Crystal & Case & Theory & Remark & Luminescence band width at 300 K for capture of an electron by the defect with charge +1 [eV] \\
\hline
2H-tin(IV) sulfide & S$_{\mathrm{Sn}}$ defect & hybrid DFT (HSE06) & further charges may be stable & 0.36 \\